Simulation summary

formula; space group; case; functional; result
InCo2Zr2; P4/mbm, no. 127; (111) slab; r2SCAN; γ_surf 1.88 J/m²
BaTe3; P-421m; -; diffusion Monte Carlo on cohesion (with LDA's fixed nodes, against r²SCAN); change in cohesive energy on going from DFT to diffusion QMC 0.09 eV per atom
EuGe2-type calcium disilicide; P-3m1, no. 164; -; r2SCAN; magnetization M 0.00 μB/atom
BeZn4S5; I-4, no. 82; -; AFQMC on the volume (with the RPA's size correction); "AFQMC equilibrium volume 18.44 Å3/atom; relative AFQMC correction to the equilibrium volume 0.2 %; B_AFQMC 81.6 GPa"